Computed values

revPBE run on (11-20)-oriented Al2PSb surface [P3m1, no. 156], 8.2 Å film (remark: doubtful: it includes the strain energy of another functional's geometry) finished: surface energy σ = 0.4 J/m2
GGA-PBE run on PtNiGeSi [P4mm], (110) surface, 4.7 Å film (remark: doubtful: it includes the strain energy of another functional's geometry) finished: surface energy σ = 0.5 J/m2
GGA-PBEsol run on (110)-oriented CaB6 surface [Pm-3m, no. 221], 8.8 Å film finished: surface energy σ = 3.1 J/m2
PBE+D3(BJ) run on (100)-oriented CuAlH4 surface [Cmmm, no. 65], 8.8 Å film (remark: doubtful: it includes the strain energy of another functional's geometry) finished: surface energy σ = 1.2 J/m2
BLYP run on (100)-oriented VWN2 surface [Imm2, no. 44], 9.8 Å film (remark: doubtful: it includes the strain energy of another functional's geometry) finished: surface energy σ = 2.0 J/m2
r2SCAN+rVV10 run on (001)-oriented baddeleyite-type HfO2 surface, 10.3 Å film (remark: doubtful: it includes the strain energy of another functional's geometry) finished: surface energy σ = 2.0 J/m2
PET-OMat-S (machine-learned potential) run on (100)-oriented orthorhombic TiNiSi surface, 9.1 Å film finished: surface energy σ = 2.5 J/m2
LAK run on (101)-oriented TlSe surface [I4/mcm, no. 140], 10.3 Å film (remark: doubtful: it includes the strain energy of another functional's geometry) finished: surface energy σ = 0.3 J/m2